Calculated properties

compound  space group  system  method  remark  result
Se4 Ti5  I4/m  Cd(Ti) (7-fold site), sublattice concentration 1/15  r2SCAN+SOC  -  density of states within about 0.4 eV of the Fermi energy 0.716 states/eV per atom
Ag1 Au1 Pd1 Sc1  I-4m2  -  GGA-PBEsol  -  density of states within about 0.4 eV of the Fermi energy 0.374 states/eV per atom
Mg5 Pt1 Zn4  P4/mmm  Al(Mg) (next to 6 Mg and 8 Zn), sublattice concentration 1/20  MVS  doubtful  density of states within about 0.4 eV of the Fermi energy 0.267 states/eV per atom
Pd4NiCuSn2  Pmmm  neutral Pd-on-Sn antisite, 32-atom cell  HSE06  -  density of states within about 0.4 eV of the Fermi energy 0.262 states/eV per atom
B1 Pt6 Sb1 Sr2  R-3m  -  HSE06  -  density of states within about 0.4 eV of the Fermi energy 0.258 states/eV per atom
PuIr2  Fd-3m  -  GGA-PBEsol  -  density of states within about 0.4 eV of the Fermi energy 2.131 states/eV per atom; spin polarization near the Fermi level 72.18 %; maximum local spin moment 4.759 μ_B
B2 Ta3  P4/mbm  Hf(Ta) (12-fold site), sublattice concentration 1/24  GGA-PBEsol  doubtful: the average over energy may be far from the value at the Fermi level itself, and can even change the other way  density of states within about 0.4 eV of the Fermi energy 0.313 states/eV per atom
Ga2AlN2As  Pm  -  rev-vdW-DF2  -  density of states within about 0.4 eV of the Fermi energy 0.080 states/eV per atom
Cu2 Pd1 Sc8  C2/m  V(Cu)×, 33-site supercell  HISS  -  density of states within about 0.4 eV of the Fermi energy 0.616 states/eV per atom
AgZn2Ga  P4/mmm  Al substituting for Zn, 1 in 16  HSE06  doubtful: the k-mesh, or the interpolation on it, may be too coarse  density of states within about 0.4 eV of the Fermi energy 0.245 states/eV per atom
Al5 Ru1 Sc1  P4/mmm  -  vdW-DF3-opt2  -  density of states within about 0.4 eV of the Fermi energy 0.379 states/eV per atom
ScNi4Au  F-43m  neutral Au-on-Ni antisite, 24-atom cell  OFR2  -  density of states within about 0.4 eV of the Fermi energy 0.962 states/eV per atom
C54-TiSi₂  -  Ru(Si), sublattice concentration 1/24  HSE06  -  density of states within about 0.4 eV of the Fermi energy 0.303 states/eV per atom
Ag1 Al3 Ta2  P6₃/mmc  V(Ag)×, 36-site supercell  HSE06  -  density of states within about 0.4 eV of the Fermi energy 0.201 states/eV per atom
ordered Ti₀.₅Hf₀.₅Pd₃  P4/mmm  -  SCAN  -  density of states within about 0.4 eV of the Fermi energy 0.620 states/eV per atom
Pt3Al  P4/mbm  Au substituting for Al, 1 in 8  GGA-PBEsol  -  density of states within about 0.4 eV of the Fermi energy 0.659 states/eV per atom